formula	case	method	remark	shift in the gas-referenced energy maximum of the proposed path relative to the clean surface [eV]
Ir(CH<sub>2</sub>CHCH<sub>2</sub>)<sub>3</sub>* → Ir(CH<sub>2</sub>CHCH<sub>2</sub>)<sub>2</sub>* + CH<sub>2</sub>CHCH<sub>2</sub>* on CO-precovered Ir(111) (5.6 CO/nm²)	in-plane cell area 1.61 nm²	rev-vdW-DF2	this method missed its lab check on clean surfaces' barriers; the barrier may be too high, as the path starts above the reactants' lowest state; no saddle was found on the path; it binds differently on the clean surface; the clean surface's value is doubtful	0.59